{"compound": "Nb₄VS₈", "space_group": "P6₃/mmc, No. 194", "method": "DFT (PBEsol)", "minority-spin electron-phonon coupling constant λ": 0.18, "spin-resolved λ_tr for the minority channel": 0.18}